DFT results

Calculations on Tl5Te3 (I4/mcm) with DFT-r2SCAN yield a near-Fermi-level density of states (DOS, window half-width ≈ 0.4 eV) of 0.391 states/eV per atom.